| compound | symmetry | case | theory | remark | cell volume per atom [Å3/atom] |
|---|---|---|---|---|---|
| tetragonal Cd2 Ru1 Zr3 | P4/mmm, no. 123 | - | r2SCAN+D3(BJ) | - | 20 |
| orthorhombic Al4 As1 N1 P2 | Pmm2, no. 25 | -1% uniaxial strain parallel to [001] | PET-MAD-S 1.6 (machine-learned potential) | - | 18 |
| rhombohedral Fe1 K1 La2 O6 | R-3, no. 148 | - | PBEsol | - | 14 |
| HfZrCSb | P63mc | - | LDA | - | 17 |
| hexagonal Al3 Mn1 Ti1 Zr2 | P6mm, no. 183 | - | mBEEF | doubtful | 18 |
| orthorhombic Cd2 Hg1 Mg2 Se5 | Imm2, no. 44 | - | CAM-B3LYP+SOC | - | 28 |
| trigonal Al2 O8 Pb1 Si2 | P-3, no. 147 | - | r2SCAN+rVV10 | - | 14 |
| tetragonal Ag1 Ba2 N1 Zn1 | P4/mmm, no. 123 | - | optB88-vdW | - | 26 |
| stannite Cu2HgGeTe4 | I-42m, no. 121 | - | MN15 | - | 28 |
| Sc2SiGeS6 | R3 | - | rVV10 | - | 22 |
| SnSi4Ge2C | Cm | -4.5% biaxial strain in the (001) plane | r2SCAN | - | 18 |
| Nb2AuC | R-3m | +1.5% biaxial strain in the (10-10) plane | r2SCAN+D3(BJ)-ATM+SOC | - | 15 |